Simulation summary

formula, method, remark, result
Pt₃Fe on an amorphous SiO₂ substrate, r²SCAN with HSE06 band edges, a learned potential made the glass; doubtful, Schottky barrier height for holes 4.12 eV
Mo3Lu on amorphous ZrO2, r²SCAN with HSE06 band edges, a learned potential made the glass; doubtful, Schottky barrier height for holes 4.18 eV
Au3Y on amorphous HfO2, r²SCAN with HSE06 band edges, a learned potential made the glass; doubtful, Schottky barrier height for holes 4.09 eV
W3Sn on amorphous Al2O3, r²SCAN with HSE06 band edges, a learned potential made the glass; doubtful, Schottky barrier height for holes 3.92 eV
GaN with an amorphous Si₀.₇Er₀.₃O₁.₅₉N₀.₁₈ overlayer, r²SCAN with hybrid band edges, a learned potential made the glass; 4f levels left out, ΔEv (hole barrier) 1.17 eV
AlLu on an amorphous ZrO₂ substrate, r²SCAN with HSE06 band edges, a learned potential made the glass; doubtful, Schottky barrier height for holes 4.33 eV
AgTi on an amorphous ZrO₂ substrate, r²SCAN with HSE06 band edges, a learned potential made the glass; doubtful, Schottky barrier height for holes 4.08 eV
amorphous Al0.9Tm0.1O1.5 on GaN, r²SCAN with hybrid band edges, a learned potential made the glass; 4f levels left out, ΔEv (hole barrier) 1.32 eV
BiCo on an amorphous ZrO₂ substrate, r²SCAN with HSE06 band edges, a learned potential made the glass; doubtful, Schottky barrier height for holes 3.67 eV
GaN with an amorphous P₂O₅ overlayer, r²SCAN with hybrid band edges, a learned potential made the glass, ΔEv (hole barrier) 0.504 eV
4H-SiC with an amorphous Mg₀.₈Nd₀.₂O₁.₁ overlayer, r²SCAN with hybrid band edges, a learned potential made the glass; 4f levels left out, ΔEv (hole barrier) 2.28 eV
SrV on an amorphous HfO₂ substrate, r²SCAN with HSE06 band edges, a learned potential made the glass; doubtful, Schottky barrier height for holes 4.56 eV
Al₃Nb on an amorphous ZrO₂ substrate, r²SCAN with HSE06 band edges, a learned potential made the glass; doubtful, Schottky barrier height for holes 4.18 eV
Ta₃Sc on an amorphous SiO₂ substrate, r²SCAN with HSE06 band edges, a learned potential made the glass; doubtful, Schottky barrier height for holes 5.61 eV
Sb₃Zr on an amorphous HfO₂ substrate, r²SCAN with HSE06 band edges, a learned potential made the glass; doubtful, Schottky barrier height for holes 3.59 eV
AuLu on an amorphous SiO₂ substrate, r²SCAN with HSE06 band edges, a learned potential made the glass; doubtful, Schottky barrier height for holes 5.60 eV
Al(111)–PbI₂ monolayer interface, r²SCAN+rVV10 with HSE06 band edges, "this method failed a lab check: a barrier's change between two contacts, against spectra", Schottky barrier height for holes 2.66 eV
CrRu on an amorphous HfSiO₄ substrate, r²SCAN with HSE06 band edges, a learned potential made the glass; doubtful, Schottky barrier height for holes 4.46 eV
4H-SiC with an amorphous LaScO₃ overlayer, r²SCAN with hybrid band edges, a learned potential made the glass, ΔEv (hole barrier) 2.29 eV
HfTi on amorphous ZrO2, r²SCAN with HSE06 band edges, a learned potential made the glass; doubtful, Schottky barrier height for holes 4.22 eV
Pd(110)–Bi₂Se₃ monolayer interface, r²SCAN+rVV10 with HSE06 band edges, "the sheet didn't stay whole; this method failed a lab check: a barrier's change between two contacts, against spectra", Schottky barrier height for holes 1.31 eV
GaN with an amorphous Tm₀.₇Ta₀.₃O₁.₈ overlayer, r²SCAN with hybrid band edges, a learned potential made the glass; 4f levels left out, ΔEv (hole barrier) 1.01 eV
Sr on amorphous SiO2, r²SCAN with HSE06 band edges, a learned potential made the glass; doubtful, Schottky barrier height for holes 6.45 eV
PtRu on amorphous HfO2, r²SCAN with HSE06 band edges, a learned potential made the glass; doubtful, Schottky barrier height for holes 3.10 eV